- wurtzite-structure GaN with 33.3% of its cation sites occupied by Gd, (0001) thin film under +1% biaxial strain, one quasirandom Ga32Gd16N48 supercell: r²SCAN (remark: not checked against measurements) static permittivity perpendicular to c (at fixed strain) 12.30, static permittivity along c (at fixed strain) 15.95
- amorphous In-Zn oxide (In:Zn = 1:2), O atom (bonded to 2 In and 2 Zn; 3.01 Å from the defect) at an O vacancy (charge +2; the missing O was bonded to 4 In; nearest metals In at 2.1 Å, In at 2.2 Å, In at 2.4 Å, In at 2.8 Å and Zn at 3.0 Å): HSE06 on r²SCAN geometries (remark: such values missed their lab check; a learned potential made the glass; includes a lasting rearrangement of the glass) quadrupole coupling C_Q of ¹⁷O 2.20 MHz
- aqueous cleavage of the Si-O bond of SiH2(SiH3)-OH (a cluster model of silicon) by F⁻, extra explicit waters: 3, etchant: 1 M, mechanism: associative: DLPNO-CCSD(T)/CBS//B3LYP-D4 plus ωB97M-V/SMD solvation (remark: this method missed its lab check; rough, as its top isn't a saddle) Gibbs energy barrier at 25 °C (largest rise from the reactants or any minimum reached first) 85.2 kJ/mol, log10 of the Eyring rate per bond in s⁻¹ (25 °C, 1 mol/L of etchant) -2.1
- a-SiO2 with 4.1 OH/nm², etch step (*O)SiF3 + CF2(g) → SiF3-CF2-*O (CF2 inserting into the Si-O back bond; once the site has reacted with 2 HF), starting geometry around one Si atom: Si-F bonds of 1.56, 1.57 and 1.57 Å, Si-O bond of 1.60 Å, in a cell of 1.45 nm²: transition-state theory on RPBE//r²SCAN+rVV10 (remark: r2SCAN+rVV10 missed its lab check on barriers; one patch of a glass that a learned potential made; one site of one small amorphous model; the surface is metastable, as it has a lower form) log10 of the rate of crossing the barrier in s⁻¹ (from the gas at 1 Torr, per free site, 25 °C) -12.5, log10 of the rate of crossing the barrier in s⁻¹ (from the gas at 1 Torr, per free site, 250 °C) -6.9, log10 of the rate of crossing the barrier in s⁻¹ (from the gas at 1 Torr, per free site, 600 °C) -3.7
- In-substituted polar orthorhombic ZrO2 with In on 6.25% of cation sites and 1.56% of the O sites vacant to compensate it, (001)-oriented film, ε = 0% (biaxial), one Zr30In2O63 special quasirandom structure, monodomain, x1 along the long cell axis, x3 along P referenced to fluorite: r²SCAN (remark: not checked against measurements) piezoelectric constant e33 -1.21 C/m², piezoelectric constant e31 -1.68 C/m², piezoelectric constant e32 -1.60 C/m², piezoelectric constant e15 -0.20 C/m², piezoelectric constant e24 0.70 C/m²
- WC (P-6m2), freestanding 4.97 nm (0001) film, conduction along [11-20] at 300 K, decomposed by atomic-sphere projection, 35 layers of atoms, each face ending in tungsten: r²SCAN share of the ballistic conductance (layer 13 from the top, W) 4.2 %, share of the ballistic conductance (layer 14 from the top, C) 0.9 %, share of the ballistic conductance (layer 15 from the top, W) 4.3 %, share of the ballistic conductance (layer 16 from the top, C) 0.9 %, share of the ballistic conductance (layer 17 from the top, W) 4.3 %, share of the ballistic conductance (layer 18 from the top, C) 0.9 %
- isolated neutral Ti–Ti atom pair, spin-polarized (unrestricted), lowest state found: scalar-relativistic CCSD(T) (remark: less sure, as one determinant describes the pair poorly; unlike r2SCAN's) net number of unpaired spins (1.5 Å apart) 2
- unsupported (100) nanosheet of 8 cation layers taken from cubic rock-salt MgO (Fm-3m), cell: 2×2, cell area: 35 Å², H2O uptake: 5 per face per cell: r²SCAN+rVV10 (remark: the same calculation in HSE06 missed its lab check; some molecules are loosely bound and turn easily; sensitive to the arrangement of H; the k-mesh can miss a band edge) ionisation energy (from the bulk band edge, mean of both faces) 4.58 eV
- gas-phase dissociation SiMeCl⁺ → SiCl⁺ + CH3: ωB97M-V//ωB97X-D3(BJ) (remark: not checked against measurements) dissociation energy at 0 K 1.75 eV
- β-Si3N4(0001) with 6.0 NH2/nm² and 6.0 NH/nm², band of the scissor of NH2 bonded to Si (4 modes per cell) at the reacting site after the step Mo(CO)6 → Mo(CO)5* + CO, computational cell 1.5 nm² in area: GGA-PBEsol (remark: not checked against measurements; the product may have lower forms) infrared intensity (per cell, field normal to the surface) 73 km/mol
- the gas-phase dissociation Cr(PF3)2 → Cr(PF3) + PF3: B2GP-PLYP-D3(BJ)//ωB97X-D3(BJ) (remark: not checked against measurements; spin-contaminated) bond dissociation energy at 0 K 0.24 eV
- (Y, Al) co-substituted perovskite CaTiO3 (4 Y on Ca sites and 4 Al on Ti sites per 8 formula units), single SQS, zero stress, space group P1, pseudocubic axes with a ≤ b ≤ c: GGA-PBEsol (remark: not checked against measurements; the perovskite cell's tilts and polarity may come from its cation order; the cell is polar, so this may be a frozen ferroelectric's response; includes local shifts around the defects) ionic polarization from formal charges 1.3 μC/cm²
- Si30C10O55H30 supercell representing OSG (SiCOH) with 1 terminal methyl per 3 Si, reaction Si-CH3 + H2 → Si-H + CH4 of one molecule with one Si-CH3 bond, scission of a representative 1.83 Å bond, with 3 O and 1 C around the attacked silicon and 3 H and 1 Si around the leaving carbon, whose other bonds lie 110°, 111° and 112° from it: rev-vdW-DF2 on r²SCAN+rVV10 geometries (remark: not checked against measurements; the glass is a bond-switching model) energy of the molecule beside the bond before it reacts (relative to the free gas and the empty glass) 0.02 eV
- amorphous InGaZnO4 with 6.9 OH per nm², surface Ga atom (bonded to 3 O, and to Cl of the adsorbate; 1.2 Å below the adsorbate-free surface's top heavy atom) beside reacted SiHCl3 (split into Cl2HSi (on O) and Cl (on Ga)), coverage 0.86 per nm²: PBEsol ΔSCF on r²SCAN+rVV10 geometries (remark: its lab check passed, but had no case like this; one small patch, and a learned potential made the glass; the surface is metastable, as it has a lower form; its calibration, in a metal, may not carry over; other products may be lower) core-level Ga 2p3/2 binding energy (from the vacuum level of the adsorbate-free surface, calibrated to one measured line) 1122.24 eV
- atomistic model 2 of SiO2 on the (001) surface of silicon, Si atom (bonded to 4 Si at 2.34 to 2.39 Å; 2.3 Å from the defect's centre; 1.5 Å into the Si from the interface) at an O vacancy with added H (charge +1; 1.3 Å into the Si from the interface) in a stack: HSE06 ΔSCF (remark: atoms' shifts narrowly missed their lab check; one small model of the interface; the frozen core made Si's shifts 12% too large in test molecules) core-level Si 2p binding-energy shift (relative to the mean line inside the Si without the defect) 0.45 eV
- PdSi (Pnma), Pd on the Si site: r²SCAN + dilute-defect thermodynamics (remark: not checked against measurements) effective formation energy at low temperature (stoichiometric crystal) 1.67 eV
- monoclinic HfO2 (P2_1/c), Hf-site Tc, μ_tot(q = +3) = 0 μB, μ_tot(q = +2) = 1 μB: HISS (remark: such values missed their lab check) relaxation energy (charge +3, from the geometry of charge +2) 0.93 eV, Huang Rhys factor (charge +3, from the geometry of charge +2) 23, effective phonon energy (charge +3, along the +3/+2 configuration coordinate) 33 meV, relaxation energy (charge +2, from the geometry of charge +3) 1.03 eV, Huang Rhys factor (charge +2, from the geometry of charge +3) 26, effective phonon energy (charge +2, along the +3/+2 configuration coordinate) 33 meV
- aqueous conversion of [Ga(C3H2O4)2(H2O)2]⁻ (octahedral, singlet, ligand bound by 4 carboxyl O) to [Ga(C3H2O4)2(H2O)]⁻ (trigonal bipyramidal, singlet, ligand bound by 4 carboxyl O), balanced by liquid water; ligand, in any protonation state: malonate: LC-ωPBE-D3(BJ)/SMD//B3LYP-D4 with no outer waters (remark: not checked against measurements) standard Gibbs energy change at 25 °C 9.6 kJ/mol
- gamma-InSe (R3m), I on Se's site, on the 3a site with 3 In neighbours at a mean 2.65 Å, with the pure elements as reservoirs: HSE (remark: not checked against measurements) formation energy with Fermi level in mid gap 0.94 eV, most stable charge with Fermi level in mid gap 1 e, formation energy with Fermi level at valence band top (charge +1) 0.36 eV
- amorphous In-Ga-O (In:Ga = 3:1) containing one interstitial H2 molecule: HSE06 (relaxed in HSE06) (remark: a learned potential made the glass; not checked against measurements) standard deviation over sites beside voids of the lowest single-hop barrier (charge 0, from H2 to one H on metal and a hydroxyl) 0.12 eV, standard deviation over sites beside voids of the lowest single-hop barrier (charge 0, H2 moves to another place) 0.65 eV
- reactant-side complex (gas-phase oxidative addition, CuCl + NH3 → CuH(NH2)Cl), calculated as a singlet: ωB97M-V//ωB97X-D3(BJ) (remark: not checked against measurements) enthalpy at 298 K relative to the separated reactants -160.1 kJ/mol
- gas-phase reaction WF3(OH)3 → WF3(OH)2 + OH: a collision-limit estimate on PBE0-D3(BJ) (remark: not checked against measurements) log10 of an upper bound on the high-pressure rate constant in s⁻¹ (200 °C) -20.4, log10 of an upper bound on the high-pressure rate constant in s⁻¹ (300 °C) -13.6, log10 of an upper bound on the high-pressure rate constant in s⁻¹ (400 °C) -8.8
- pristine RuAl (110) facet, surface Ru atom (bonded to 6 Al and 4 Ru, and to F of the adsorbate; level with the adsorbate-free surface's top heavy atom; one of 2 alike) beside reacted F2 (split into 2 × F (on Al and Ru)), at a coverage of 1.00/nm²: r²SCAN on r²SCAN+rVV10 geometries (remark: other products may be lower) Bader charge of Ru (ground state) -1.49 e, Bader charge of Ru (with the core hole, counting its charge) -1.37 e
- p(2×1)-O/Mo(110) (0.5 ML, threefold hollow), surface O atom (bonded to 3 Mo, and to Al of the adsorbate; 0.2 Å above the adsorbate-free surface's top heavy atom; one of 2 alike) beside reacted AlMe3 (split into C2H6Al (on O) and CH3 (on Mo)), at a coverage of 0.89/nm²: r²SCAN+rVV10 (remark: other products may be lower) shortest bond length O-Mo 2.09 Å, longest bond length O-Mo 2.20 Å, bond length O-Al (to the adsorbate) 1.88 Å